compound; symmetry; system; theory; result
thallium copper tin telluride (Tl2Cu2SnTe4); Fmm2, No. 42; -; r2SCAN+rVV10; "density 7.62 g/cc; signed distance to the hull of all other phases (positive above) 19 meV/atom; E_coh 3.16 eV atom⁻¹"
samarium gallium antimonide (SmGaSb2); C222_1, No. 20; (131) face; DFT-r2SCAN; γ_surf 0.68 J/m²
ordered Sn0.75Ge0.25O2; P3_221, No. 154; -; DFT-r2SCAN; E_form -1.53 eV atom⁻¹
Hf-Zn-Ga compound HfZn2Ga; P4/mmm, No. 123; -; r2SCAN+rVV10; K0 122 GPa
Pt2GeO6; P42/mnm; -; DFT-r2SCAN; E_form -1.00 eV atom⁻¹
Sc3Cu4Si4; Immm; -; linear response in r2SCAN; electron-phonon mass enhancement parameter λ 0.14
In3O12Sb5; I-43m, No. 217; -; DFT-r2SCAN; "shear modulus 36 GPa; Young's modulus (Y) 94 GPa"
Ir-In compound IrIn5; I4/mcm, No. 140; -; DFT-r2SCAN; K0 78 GPa
MnOsGe; C2/m; -; DFT-r2SCAN; "largest atom-resolved magnetic moment 3.62 Bohr magnetons; μ0M 0.00 T; unsigned degree of spin polarisation at EF 0.00 %; energy by which FM order is favored over the best competing order -81 meV per magnetic atom"
As2P6Sr5; C2/m, No. 12; temperature: 600, bands: hse06, carriers: holes, doping: 19; r2SCAN's bands fitted to HSE06's (with spin-orbit coupling); E_CBM − E_VBM of the bands used (HSE06+SOC) 1.61 eV
tin sulfide (Sn3S); Pmm2, No. 25; -; r2SCAN+rVV10; volume 26.6 Å³ per atom
Ac-Hg compound Ac2Hg5; Cmcm, No. 63; -; DFT-r2SCAN; "density 12.20 g/cc; signed distance to the hull of all other phases (positive above) 22 meV/atom; E_coh 1.84 eV atom⁻¹; density of states at the Fermi level 0.57 per eV per atom"
Au2O(SeO3)2; Pba2; -; HSE06+D3; calculated energy gap 3.09 eV
Ge2O7Sr3; I4/mmm, No. 139; temperature: 300, mass of: Ge, mass: 47.9; Boltzmann equation in r2SCAN, with Ge's mass set to 47.9; "off-diagonal share of the phonon thermal conductivity at room temperature from r2SCAN Boltzmann transport with one atomic species assigned a different mass 6.61 %; 4-phonon to total scattering rate ratio τ_4ph⁻¹/τ_tot⁻¹ for heat-carrying modes with one element's mass rescaled (phonon BTE, r2SCAN, 300 K) 6.3 %; κ-weighted median phonon MFP at room temperature with mass substitution on one element (Boltzmann transport, r2SCAN meta-GGA) 29.9 nm; κL along a at room temperature (BTE, r2SCAN, one element's mass modified) 9.61 W/(m·K); κl,b (300 K, BTE, r2SCAN, mass substitution on one element) 9.61 W/(m·K); c-axis lattice thermal conductivity at room temperature from the Boltzmann transport equation in r2SCAN with the atomic mass of one element altered 5.37 W/(m·K)"
defect chalcopyrite Ga2HgSe4; I-4, No. 82; -; PBEsol, with HSE06's band energies; "n-type weighted mobility μn(md*/m0)^(3/2) 33 cm²/Vs; electron mobility μe in the [001] direction 460 cm²/Vs"
S2Sc3Se2; C2/m, No. 12; -; DFT (LDA); repulsive spin-fluctuation interaction strength μs 0.07